Simulation summary

Within PBEsol (partly with r²SCAN force constants) + T-matrix and Boltzmann transport, Hf substituting for Si in 3C-silicon carbide (#216) (N_defect = 1E+20 cm-3, zero defect charge) (remark: the same calculation in r2SCAN missed its lab check; from a small supercell, whose images affect the defect strongly) is found to have a lattice thermal conductivity at 300 K (with only the defect's mass change) of 167 W/(m K) and a lattice thermal conductivity at 300 K (with only the defect's force-constant change) of 275 W/(m K).